Computed values

HSE06-D3(BJ)//r2SCAN+rVV10 run on unpassivated Ge(100) p(2×2) surface with buckled dimers, reaction TiCl4 → TiCl3* + Cl* (dissociative adsorption), surface cell area 1.28 nm² (remark: not checked against measurements) finished: adsorption energy before reaction (negative if bound) = -1.41 eV, E_rxn (product vs. separated reactants) = -1.59 eV, best-site reaction energy, separated reactants to product (best of the sites found) = -1.63 eV
ωB97M-V//r2SCAN+rVV10 run on β-Si3N4(0001) with 6.0 F and 6.0 NH per nm², ligand transfer F* + AlCl(CH3)2 → Cl* + AlF(CH3)2, which hands Cl to a top Si atom (originally bonded to 3 N and 1 F), 1.50 nm² cell (remark: not checked against measurements) finished: adsorption energy before reaction (negative if bound) = -0.92 eV, reaction energy at infinite separation of both reactants and products = 0.39 eV
HSE06-D3(BJ)//r2SCAN+rVV10 with a CCSD(T) cluster correction run on amorphous SiO2 with a surface OH density of 4.1 nm⁻², reaction O-H* + Si3H8 → O-SiH2(SiH3)* + SiH4 (first ligand exchange), 1.45 nm² surface cell (remark: not checked against measurements; one patch of a glass that a learned potential made) finished: reactant adsorption energy (negative if bound) = -0.83 eV, energy of reaction ΔE_r (reactants and products both separated) = -1.34 eV, energy of the adsorbed products relative to the separated reactants, prior to desorption = -1.51 eV, desorption energy of the gas-phase product = 0.16 eV
r2SCAN+rVV10 run on Si(110), with one H on each top Si atom, etch step (*Si)(*SiH)2Si• + CCl4(g) → (*Si)(*SiH)2SiCl + CCl3(g) (the dangling bond taking Cl from CCl4), 1.25 nm² cell (remark: not checked against measurements) finished: reactant adsorption energy (negative if bound) = -0.35 eV, energy of reaction for infinitely separated reactants and products = -1.42 eV, ΔE (separated reactants → adsorbed products) = -1.71 eV, desorption energy of the gas-phase product = 0.29 eV